Computed values

We ran r²SCAN + spin-orbit coupling + Boltzmann transport with a constant relaxation time on ScRuSi (P-62m, #189) (r2SCAN structure) (remark: the same calculation in r2SCAN missed its lab check on Hall coefficients for a constant mean free path; the mean Hall coefficient's sign depends on the scattering that is assumed; so anisotropic that a polycrystal's value can lie far from the mean) and found that its ordinary Hall coefficient for B ∥ a and ωcτ ≪ 1 at 295 K (RH < 0 for electrons) is 9.02 ×10⁻¹⁰ m³/C, its initial slope dρ_H/dB of the ordinary Hall resistivity at 295 K for B ∥ c (negative if electron-like) is 17.5 ×10⁻¹⁰ m³/C and its orientationally averaged weak-field ordinary Hall coefficient at 295 K is 11.8 ×10⁻¹⁰ m³/C. When Al3Ir (P63/mmc) (r2SCAN structure) is calculated with LAK + Boltzmann transport with a constant mean free path (remark: not checked against measurements), the transverse orbital magnetoresistance ratio averaged over three axes for field times mean free path of 100 T nm is 0.40 %, the transverse orbital magnetoresistance ratio averaged over three axes for field times mean free path of 1000 T nm is 24 %, the orbital contribution to the longitudinal magnetoresistance at Bλ = 100 T nm, averaged over x, y and z is 0.081 % and the orbital contribution to the longitudinal magnetoresistance at Bλ = 1000 T nm, averaged over x, y and z is 2.9 %. When a Ga atom (bonded to 4 O at 1.85 to 1.88 Å) (the lower in coupling of 2 such) in amorphous Ga2O3 (a-Ga2O3) (defect-free, quenched sample 4) is calculated with r2SCAN (remark: such values missed their lab check; a learned potential made the glass), the ⁷¹Ga quadrupolar coupling constant C_Q is 20.4 MHz and the quadrupolar asymmetry is 0.81. We ran r2SCAN on an O atom (bonded to 1 Ga and 2 Zn; 2.86 Å from the defect) at interstitial H (charge +1; as a hydroxyl; nearest metals Ga at 2.3 Å, Zn at 2.6 Å, Zn at 2.8 Å, Ga at 3.3 Å and In at 3.5 Å) in low-density amorphous InGaZnO4 (5.24 g/cm³) (remark: not checked against measurements; a learned potential made the glass; without the cell's charged background, about 0.2 eV higher per unit of positive charge; with the core hole its sign may differ) and found that its O 1s binding energy shift in the initial-state approximation, relative to the O mean in the pristine film is -0.44 eV and its initial-state contribution to the O 1s binding energy shift, referenced to the same atom with no defect present is -0.03 eV. When Ta on Cu's site at the 1/2⟨110⟩ 60° dislocation in Cu (Fm-3m, #225) (Burgers vector 1/2⟨110⟩, line along ⟨110⟩, glide plane (111), one defect per 7.6 Å of line) is calculated with RPBE on PBEsol geometries (remark: the same calculation in r2SCAN missed its lab check), the dislocation binding energy Eb (Eb > 0 means attraction) is 0.19 eV. We ran HSE06 on a Mn atom occupying a Hf lattice site in monoclinic HfO2 (charge -2, spin 5/2, about C1 symmetry, nucleus: Mn with 7 O at 2.09 to 2.44 Å, part of the defect and with the most spin) (remark: transition-metal guests' couplings missed their lab check; the orbital term is left out, and may be large) and found that its lowest-magnitude ⁵⁵Mn principal HFCC Aii is -167 MHz, its intermediate-magnitude principal value of the ⁵⁵Mn hyperfine tensor is -167 MHz, its ⁵⁵Mn hyperfine matrix eigenvalue with the largest absolute value is -169 MHz and its core-polarization (CP) term of the ⁵⁵Mn isotropic HFCC is -239 MHz. When a C atom (bonded to 2 H, C and Zn, and to Mo of the surface) of intact adsorbed ZnEt2 on clean Mo(110) surface (coverage 0.89 per nm²) is calculated with r²SCAN ΔSCF on r²SCAN+rVV10 geometries (remark: not checked against measurements; at best metastable, as a reacted form is lower), the core-level C 1s binding-energy shift (relative to C bonded to 2 H, C and Zn in gaseous ZnEt2, after adding the adsorbate-free surface's work function) is -1.05 eV, the initial-state part of the C 1s shift (relative to C bonded to 2 H, C and Zn in gaseous ZnEt2, after adding the adsorbate-free surface's work function) is 1.67 eV and the final-state (screening) part of the C 1s shift (relative to C bonded to 2 H, C and Zn in gaseous ZnEt2, after adding the adsorbate-free surface's work function) is -2.72 eV. We ran r²SCAN+rVV10 on Mg/Zr co-doped zinc-blende GaN (16.7% Mg and 16.7% Zr, as fractions of cation sites) (stress-free, one quasi-random Ga32Mg8Zr8N48 cell) (remark: not checked against measurements; sensitive to the k-mesh or electronic state) and found that its ΔE vs. wurtzite (B4) is 30.8 meV per formula unit. When a free-standing 0.8 nm diameter [100] nanowire of MoSi2 (I4/mmm, #139) (12 atoms per repeat, as Mo4Si8, 300 K, current along the wire) is calculated with RPBE on rescaled r²SCAN geometries (remark: not checked against measurements), the G_ball (ΔEF = -0.2 eV) is 4.17 G₀, the G_ball (ΔEF = -0.1 eV) is 3.77 G₀, the G_ball (ΔEF = +0.1 eV) is 3.15 G₀ and the G_ball (ΔEF = +0.2 eV) is 4.08 G₀. When H2(ads) on TiN(111) with oxygen termination (1 ML, next nitrogen sites) and an H:O ratio of 1:3 in the terminating layer, H being bound to O (coverage 1.08 per nm², intact) is calculated with vdW-DF2 (remark: not checked against measurements; an idealized termination), the adsorption energy (negative if bound) is -0.09 eV. We ran ωB97X-D3(BJ) on the transition state of the gas-phase addition OsO4 + H2 → OsO2(OH)2 (singlet path) and found that its magnitude of the imaginary wavenumber is 1189 cm^-1 and its Hirshfeld charge of the first reactant fragment is -0.08 e. We ran scalar-relativistic Hartree-Fock on a free pair of neutral lithium and krypton atoms (lowest electronic state found, relative to the separate atoms) (remark: not checked against measurements) and found that its E_int at R = 0.35 Å is 680.5 eV, its E_int at R = 0.4 Å is 504.3 eV, its E_int at R = 0.45 Å is 376.5 eV, its E_int at R = 0.5 Å is 283.2 eV, its E_int at R = 0.6 Å is 167.1 eV and its E_int at R = 0.7 Å is 105.5 eV. We ran RPBE//rev-vdW-DF2 on the reaction Al(iPr-amd)I2* → AlI2* + iPr-amd* on Al-terminated θ-CuAl2(001) (iPr-amd: N,N'-diisopropylacetamidinate) (remark: the saddle has no imaginary mode on a rigid slab; the surface itself rearranges; further bonds break past the saddle; the reactant is unbound in this method, so this means little) and found that its Ea from the adsorbed reactant is 1.09 eV. When the first intermediate in the aqueous cleavage of the Si-O bond of Si(OH)2F-OSi(OH)3 (a cluster model of SiO2) by water (helped by acetic acid) (3 further explicit waters, etchant at 1 mol/L, associative path; at this point: adduct) is calculated with B3LYP-D4/C-PCM, the silicon–oxygen separation along the bond to the leaving group is 1.636 angstrom. When (100)-(2×1) Si0.5Ge0.5 with a single H on each dimer atom, having adsorbed 0.8 HCl per nm² (1.23 nm² cell) is calculated with HSE06//r²SCAN+rVV10 (remark: a rebuilt layer, which a real surface needn't reach; one random arrangement of the alloy; r2SCAN+rVV10 missed its lab check on level shifts), the shift of the vacuum level from the unmodified surface, relative to the potential deep in the slab is 0.20 eV. When the third transition state in the aqueous cleavage of the Si-Ge bond of Si(SiH3)2(OH)-GeH3 (a cluster model of SiGe) by F⁻ (3 further explicit waters, etchant at 1 mol/L, associative path; at this point: H transfer) is calculated with B3LYP-D4/C-PCM, the silicon–germanium separation along the bond to the leaving group is 4.062 angstrom and the magnitude of the imaginary wavenumber is 1244 cm^-1. We ran transition-state theory on r²SCAN+rVV10 on the reaction HfCp2Me2 → Hf(C5H5)2Me* + Me* (HfCp2Me2 = bis(cyclopentadienyl)dimethylhafnium) at a full inhibitor layer of trimethoxy(propyl)silane (bound by Si(nPr)(OMe)3 → SiC5H13O2* + CH2O* + ½ H2; 2.0 per nm²) on clean W(110) surface (1.48 nm² cell, gas at 10 Pa) (remark: not checked against measurements; an unconfirmed saddle; the inhibitors move aside, over an unknown barrier; with estimated vibrations) and found that its Arrhenius activation energy Ea with the adsorbed state as initial state, T = 250 °C is 1.57 eV, its log10 of the attempt frequency for reaction from the adsorbed state in s⁻¹ at 250 °C is 10.0, its log10 of the first-order rate constant for reaction of the adsorbed species, in s⁻¹, at 250 °C is -5.1 and its log10 of the site-normalised forward rate (s⁻¹) at 250 °C, reverse step neglected is -12.1. When thermal atomic layer deposition of Rh on Rh(111) from Rh(acac)(CO)2 and H2O2, with the metal precursor dosed first (doses: 10 Pa for 2 s then 100 Pa for 10 s, with 5 s purges, acac: acetylacetonate) is calculated with a mean-field microkinetic model on rev-vdW-DF2 (worse than guessing on published processes) (remark: this model missed its lab check; the model has no sink for the precursor's carbon, so any that stays limits growth; saturation is unsure, as dense layers rebuild the surface; no growth of Rh, with solid C favoured; that may be false, as this functional puts deposition too far uphill), the net Rh atom uptake per ALD cycle at 100 °C is 0.046 atoms/nm². When the splitting of the silicon model compound Si(SiH3)(OH)2-SiH3 at the Si-Si bond by the OH⁻ anion in water (3 further explicit waters, etchant at 1 mol/L, associative path) is calculated with PBE0-D3(BJ)/SMD//B3LYP-D4 (remark: this method missed its lab check), the free energy of the pre-reaction complex with respect to the isolated reactants at 25 °C is -14.4 kJ mol⁻¹, the Gibbs free energy change at 25 °C from the separated reactants to transition state 1 (Si-O bond-forming step) is 39.0 kJ mol⁻¹, the ΔG(INT1, adduct) at 25 °C relative to separated reactants is 13.8 kJ mol⁻¹, the Gibbs free energy ΔG at 25 °C of the second transition state, in which the Si–Si bond breaks, referenced to infinitely separated reactants is 14.7 kJ mol⁻¹, the free energy of intermediate 2, with the bond cleaved and a new group on the centre, relative to the isolated reactants at 25 °C is -20.2 kJ mol⁻¹ and the ΔG‡ for H transfer via TS3 measured from the separated reactants at 25 °C is -11.0 kJ mol⁻¹. We ran r²SCAN on HSE06 geometries on the complex formed by a missing Ga atom and a F atom occupying a N lattice site in wurtzite GaN (charge +1, spin 1, about Cs symmetry, nucleus: F with 3 Ga at 2.08 to 2.11 Å, part of the defect, 3.6 Å from the atom with the most spin) (remark: the ground state is unsure; in a test radical the isotropic part was over 25% off the all-electron value) and found that its isotropic part of the fluorine-19 hyperfine coupling is -6.81 MHz and its axial component b of the fluorine-19 hyperfine interaction (A∥ = a_iso + 2b) is 0.82 MHz. When an O atom (bonded to 1 In and 2 Ga at 1.83 to 2.28 Å) in amorphous indium gallium oxide with an atomic In:Ga ratio of 1:2 (defect-free, quenched sample 2) is calculated with r2SCAN (remark: such values missed their lab check; a learned potential made the glass), the oxygen-17 quadrupolar coupling C_Q is -5.28 MHz and the quadrupolar asymmetry is 0.82. When the reaction Al(CH3)3I* → Al(CH3)2I* + CH3* on Al-terminated Al3Ti(110) is calculated with harmonic transition-state theory on r²SCAN+rVV10//rev-vdW-DF2 (remark: the same calculation in rev-vdW-DF2 missed its lab check on barriers; an adsorbate has partly split; only an estimate, as no saddle converged), the log10 of the site-normalized backward rate constant in s⁻¹ at unit coverages, 300 °C is 5.7. When a C atom (bonded to 2 C and O, and to N of the surface) of intact adsorbed acetylacetone (enol) on clean (10-10) surface of AlN (coverage 1.08 per nm²) is calculated with HSE06 ΔSCF on r²SCAN+rVV10 geometries (remark: its lab check passed, but had no case like this; at best metastable, as a reacted form is lower), the C 1s core-level binding energy (CLBE, from the surface's pre-adsorption vacuum level, aligned to one measured peak) is 293.05 eV. We ran DLPNO-CCSD(T)/CBS//B3LYP-D4 plus ωB97M-V/SMD solvation with no outer waters on [Al(H2O)6]3+ + C6H4NO2- = [Al(C6H4NO2)(H2O)4]2+ + 2 H2O (aqueous) (ligand, in any protonation state: picolinate) (remark: the same calculation in ωB97M-V/SMD missed its lab check; the method's mean absolute error on like measurements is 9.5 log units) and found that its lg K for complex formation at 25 °C is 17.5. We ran PBEsol on r²SCAN+rVV10 geometries on a shorted capacitor of polar (Pca21) ZrO2 (001) between Ti-ended TiN(111) electrodes (6 cation planes thick, rock-salt TiN strained to fit the film, abrupt single-domain model, polarization counted from cubic fluorite) (remark: the same calculation in HSE06 missed its lab check; the film is so thin that its interfaces distort its middle) and found that its electron barrier height for polarization directed away from the interface is 0.53 eV, its electron barrier height for polarization directed toward the interface is 0.30 eV, its hole Schottky barrier height with polarization pointing away from the interface is 3.25 eV and its hole barrier Φh at the interface with positive bound polarization charge is 3.48 eV. When Cl-adsorbed Ir(111) (θ = 3.9 Cl/nm², initially adsorbate-free surface) (0.76 nm² cell) is calculated with r²SCAN+rVV10 (remark: from a provisional projection), the ⟨ICOHP⟩ of intact Ir–Ir back bonds, before modification, surface Ir sites taking up 1 added Cl is -1.53 eV and the mean ICOHP of remaining iridium–iridium back bonds after the modification at surface Ir attached to 1 added Cl is -1.46 eV. When SiCl2I(ads) → SiCl2(ads) + I(ads) on Ni-terminated δ-Ni2Si(100) (axes b < a < c) is calculated with r²SCAN+rVV10//rev-vdW-DF2 (remark: not checked against measurements; a bond is so stretched that an adsorbate may be little more than its pieces), the ΔrE for separately adsorbed species is -0.50 eV. When the complex formed by an interstitial H atom and S on a lattice site in diamond-cubic Ge (at the measured lattice, charge +1, atom: Ge with 1 S at 2.39 Å and 3 Ge at 2.43 to 2.47 Å, 2.4 Å from the defect) is calculated with PBEsol ΔSCF on r²SCAN geometries (remark: such values missed their lab check; one k-point can split like atoms by about 0.3 eV; less sure, as charge may have moved towards the hole), the Ge 2p core-level shift relative to the perfect crystal is 0.60 eV. We ran RPBE on rescaled r²SCAN geometries on S trapped at a vacancy of Ni in NiSi (Pnma, #62) (S next to 4 Si and 1 Ni) (remark: not checked against measurements) and found that its interstitial S–vacancy binding energy without zero-point correction (positive = attractive) is 1.93 eV and its trapping energy of interstitial sulfur at the vacancy (positive if trapping is favourable, including r2SCAN zero-point energy) is 1.93 eV. We ran HISS on F_O in amorphous In-Ga-Zn-O (In:Ga:Zn = 2:1:3) (at an O site originally bonded to Zn at 1.88 Å, Zn at 1.92 Å, In at 2.04 Å, Fermi level at the conduction band minimum, against ½F2 and ½O2) (remark: a learned potential made the glass; not checked against measurements; one site in one model) and found that its energy of formation for charge state +1 is -0.80 eV and its energy of formation for charge state -1 is 0.17 eV. We ran HSE06-D3(BJ) on r²SCAN+rVV10 geometries on the 2D heterojunction of monolayer WS2 and polar α-In2Se3-structured monolayer Al2Se3 (2×2 on √3×√3 cells, rotated by 30°, the polar layer strained to fit, the polar layer's dipole towards WS2, which lies on its fourfold side) (remark: not checked against measurements) and found that its electric potential of the vacuum above relative to the vacuum below is 1.973 V. We ran r2SCAN on H interstitial in 1:1:4 (In:Ga:Zn) amorphous In-Ga-Zn oxide (charge -1, as a hydroxyl whose O is bonded to Zn at 2.20 Å, In at 2.22 Å, Zn at 2.30 Å, In at 2.53 Å, with the next O 1.81 Å from H) (remark: a learned potential made the glass; this method's wavenumbers just missed their lab check) and found that its harmonic vibrational frequency of the O-H stretch is 3375 cm^-1, its length of the O–H bond is 0.984 angstrom and its Bader charge on H is 0.59 e.